Calculated properties

Crystal & Space group & Case & Method & Remark & Result \\
\hline
MnSiN₂ (manganese silicon nitride) & P6₃/mmc & - & DFT (LDA) & not the ground state & average DOS within approximately ±0.2 eV of the Fermi level 0.510 states/eV per atom; spin polarization near EF -7.97 %; highest spin magnetic moment among all atomic sites 2.200 μ_B \\
AuNaTe₂ & C2/m & +2% biaxial strain in the (001) plane & r²SCAN+rVV10 & - & average DOS within approximately ±0.2 eV of the Fermi level 0.168 states/eV per atom; mean Fermi velocity ⟨vF⟩ 8.507 10⁵ m/s \\
MoCrNb₄B₄ & P4/m & on the lattice of Nb4CrFeB4 & SCAN+rVV10 & - & average DOS within approximately ±0.2 eV of the Fermi level 0.308 states/eV per atom \\
AuSi₄Sb₂ & C2/m & +1% biaxial strain in the (001) plane & HISS & - & average DOS within approximately ±0.2 eV of the Fermi level 0.232 states/eV per atom; total energy per atom referenced to zero strain 2.289 meV/atom; half-trace of the in-plane stress tensor (compression negative) 1.633 GPa \\